Simulation summary

Calculations on missing O atom near the interface of amorphous HfO2 with amorphous SiO2, atomistic model 2 (1.0 Å into the amorphous HfO2 from interface 1, total charge 0, reaction: the O vacancy + H2 → 2 H on its cations) with RPBE (remark: one path at one site in one model; the H2 is bound to the site; not checked against measurements) yield an Ea,rev of 1.18 eV.
Calculations on a regular O site near the SiO2/Si(110) interface (0.7 Å into the amorphous SiO2 from interface 1, total charge +1, reaction: H in a bond of the channel → H on the interface's O) with HISS (remark: one path at one site in one model; not checked against measurements) yield an Ea,rev of 1.63 eV.
Calculations on the etch step (*Ge)3GeCl + Cl2(g) → (*Ge)2GeCl2 + *GeCl (Cl2 breaking the Ge-Ge back bond) on Ge(111) surface with each topmost Ge atom bonded to one H atom (1.25 nm² cell) with rev-vdW-DF2//r²SCAN+rVV10 (remark: r2SCAN+rVV10 missed its lab check on barriers; a ligand bridges two atoms, which the equation doesn't show; a lower path may exist; other bonds change too) yield an Ea,rev of 0.99 eV.
Calculations on the etch step (*O)3SiF + HCl(g) + NH3(g) → (*O)2SiClF + *OH + NH3(g) (HCl breaking the Si-O back bond, with NH3 as the proton's relay) on OH-terminated amorphous SiO2 (4.1 OH nm⁻²) (at the Si that starts bonded to F at 1.58, O at 1.60, O at 1.61 and O at 1.63 Å, whose 1.63 Å bond breaks, 1.45 nm² cell) with RPBE//r²SCAN+rVV10 (remark: r2SCAN+rVV10 missed its lab check on barriers; a higher saddle may lie on the way; one patch of a glass that a learned potential made; one site of one small amorphous model; the reference surface relaxed to a lower form; the saddle covers only a later part of the step; the saddle covers only part of the step; the surface is metastable, as it has a lower form) yield a backward activation energy Ea,b (adsorbed products as reference) of 1.81 eV.
Calculations on the etch step *TiCl + HCl(g) → *TiCl-Cl + H (on 1 O) (HCl splitting its H-Cl bond; once the site has reacted with 1 HCl) on pristine tetragonal SrTiO3(001) with TiO2 termination (1.21 nm² cell) with rev-vdW-DF2//r²SCAN+rVV10 (remark: not checked against measurements; a higher saddle may lie on the way; other bonds change too; the product isn't quite the equation's; the saddle covers only a later part of the step; the saddle covers only part of the step; the saddle may be that of another motion) yield a reverse reaction barrier of 1.09 eV.
Calculations on a Ge dangling bond backed by two Si and one Ge near the interface of SiO2 on relaxed Si0.5Ge0.5(001) (0.5 Å into the Si0.5Ge0.5 from interface 2, total charge 0, reaction: Ge-H + HCl → Ge-Cl + H2) with DFT-r2SCAN (remark: one path at one site in one model; not checked against measurements) yield an Ea,rev of 1.11 eV.
With DFT-r2SCAN, we obtain for V_O near the orthorhombic Hf0.5Zr0.5O2(100)/amorphous Al2O3 interface (1.3 Å into the amorphous Al2O3 from interface 1, total charge 0, reaction: the O vacancy + H2 → 2 H on its cations) (remark: one path at one site in one model; the H2 is bound to the site; not checked against measurements) an Ea,rev of 2.17 eV.
Calculations on the reaction MoO2Cl* → MoO2* + Cl* (further dissociation; following MoO2Cl2 → MoO2Cl* + Cl*; the grafted Mo is bonded to one N and one Ta of the surface) on bare cubic TaN(100), distorted (1.54 nm² cell) with rev-vdW-DF2//r²SCAN+rVV10 (remark: not checked against measurements; a higher saddle may lie on the way; its electronic state is in doubt; other bonds change too; the forward barrier counts from a state in which a bond has already changed; the ideal slab's distortion is peculiar to this cell; the saddle covers only a later part of the step; the saddle covers only part of the step; the saddle may be that of another motion; the starting surface has a lower form) yield an Ea,rev of 0.22 eV.
Calculations on the reaction O-SnMe3* + H2O → O-SnMe2(OH)* + CH4 (co-reactant's ligand exchange; following O-H* + SnMe4 → O-SnMe3* + CH4; the grafted Sn is bonded to one O of the surface) on hexagonal wurtzite ZnO(0001) surface hydroxylated with 5.6 bridge-bonded OH per nm² (1.08 nm² cell) with ωB97M-V//r²SCAN+rVV10 (remark: r2SCAN+rVV10 missed its lab check on barriers; a higher saddle may lie on the way; the barrier may be largely the molecule's release from another site; the polar slab has an unscreened field; the saddle covers only a later part of the step; the saddle covers only part of the step) yield an energy barrier of the reverse surface reaction, from adsorbed products of 1.41 eV.
Calculations on a C dangling bond (backed by three Si) near the interface of SiO2 on the polar faces of 4H-SiC (0.8 Å into the 4H-SiC from interface 2, the C face, (000-1), of 4H-SiC against SiO2, total charge +1, reaction: C-F → bare C + F in a nearby bond) with DFT-r2SCAN (remark: one path at one site in one model; not checked against measurements) yield an Ea,rev of 0.22 eV.
Calculations on the etch step (*Si)3Si(OH) + HCl(g) → (*Si)2SiCl(OH) + *SiH (HCl breaking the Si-Si back bond) on Si(111), with one OH on each top Si atom (1.15 nm² cell) with HSE06-D3(BJ)//r²SCAN+rVV10 with a CCSD(T) cluster correction (remark: r2SCAN+rVV10 missed its lab check on barriers; a higher saddle may lie on the way; a lower path may exist; the saddle covers only a later part of the step; the saddle covers only part of the step) yield an Ea,rev of 1.43 eV.
Calculations on the ligand transfer F* + Hacac → acac* + HF, which hands acac to a top Li atom (originally bonded to 5 F) on LiF(100) (1.18 nm² cell) with rev-vdW-DF2//r²SCAN+rVV10 (remark: r2SCAN+rVV10 missed its lab check on barriers; a higher saddle may lie on the way; a lower path may exist; other bonds change too; the barrier may be largely the molecule's release from another site; the saddle may be that of another motion) yield a transition-state energy relative to the adsorbed products of 0.24 eV.